Computed values

With r²SCAN + spin-orbit coupling, we obtain for Ti2ZnMgO6 (R3) a magnitude of the valence-band spin splitting of 7 meV and a SOC-induced conduction-band spin splitting of 4 meV.
With r²SCAN + spin-orbit coupling, we obtain for BaSn3S4 (Cmcm) a magnitude of the valence-band spin splitting of 0.00 meV, a spin-splitting coefficient αVB of 0.00 eV Å, a SOC-induced conduction-band spin splitting of 0.00 meV and a conduction-band spin-splitting coefficient α of 0.00 eV Å.